Computed values

When a vacancy on O's site in ZnInGaO4 (R3m) (ordered model, (1 Zn + 3 In)-coordinated O site, neutral, 1e20 defects/cm³) is calculated with HSE06 (partly with r2SCAN force constants) + T-matrix and Boltzmann transport (remark: the same calculation in r2SCAN missed its lab check; the real, disordered material conducts heat much less well; a lower structure may have been missed; this charge state may not be the stable one), the mean phonon-defect scattering rate τ⁻¹ at a frequency of 0.5 THz is 0.086 ns⁻¹.